ZrTe (space group P-6m2) / r2SCAN / bulk modulus B 100 GPa